DFT results

- amorphous HfO2 with 6.7 OH groups/nm², Br atom (bonded to Hf of the surface; accepting an H bond from O) of reacted SiBr4 (split into Br3Si (on O) and Br (on Hf)), 0.84 nm⁻² coverage: HSE06 ΔSCF on r2SCAN+rVV10 geometries (remark: not checked against measurements; one small patch, and a learned potential made the glass; other products may be lower) chemical shift ΔEb of the bromine 3d5/2 binding energy relative to bromine bonded to silicon in SiBr4 vapour -3.76 eV